Calculated properties

## Cs3RbAs4O8 (Pm)
PBE+D3(BJ) results
remark: doubtful: the k-points may have missed a band edge, or a crossing of bands
CBM effective mass: 1.06 m₀

## ScInAl2O6 (P-3m1)
DFT-LDA results
CBM effective mass: 0.45 m₀

## strontium hydride chloride (SrHCl) (#129)
PBEsol+D3 results
CBM effective mass: 0.52 m₀

## MoSSe (#44)
optB88-vdW results
remark: doubtful
CBM effective mass: 0.57 m₀

## Al$_{3}$GaN$_{6}$Sc$_{2}$ (#12)
GGA-PBE results
remark: doubtful
CBM effective mass: 0.49 m₀

## tetradymite-type Bi$_{2}$Se$_{2}$Te, 2D sheet, 3 layers thick
DFT-LDA results
CBM effective mass: 0.08 m₀

## Bi2Te3 (R-3m), sheet, 3 layers
vdW-DF-cx results
CBM effective mass: 0.08 m₀

## half-Heusler titanium cobalt antimonide (#216)
r2SCAN meta-GGA results
CBM effective mass: 2.02 m₀

## alpha-lithium nitride
r²SCAN+D3(BJ) results
CBM effective mass: 0.34 m₀

## AlGaInN$_{3}$ (#8)
PBEsol+D3(BJ) results
CBM effective mass: 0.17 m₀

## Ba2SnPbO6 (I4/m)
mBJ results
CBM effective mass: 0.30 m₀

## GeN$_{4}$O$_{2}$Si$_{2}$Zr (#1)
DFT-LDA results
CBM effective mass: 1.42 m₀